Computed values

surface reaction N2H4* → NH2NH* + H* over Ru(10-15) at a chd coverage of 1.2 per nm², 1.69 nm² cell, chd: 1,3-cyclohexadiene / harmonic transition-state theory on r²SCAN+rVV10//rev-vdW-DF2 (remark: the same calculation in rev-vdW-DF2 missed its lab check on clean surfaces' barriers; any barrier to entering the layer is left out) / log10(s_r) at 300 °C, with s_r the reactive sticking coefficient without blocking by the layer 0.0
HCOOH* → CHOH* + O* on Mo(321) already carrying 7.2 × 10¹⁴ Cl adatoms/cm², lateral cell area: 1.11 nm² / harmonic transition-state theory on rev-vdW-DF2 (remark: this method missed its lab check on clean surfaces' barriers; the layer rearranges into a higher form than its reference, and a lower one may exist; any barrier to entering the layer is left out) / log10(s_r) at 300 °C, with s_r the reactive sticking coefficient without blocking by the layer 0.0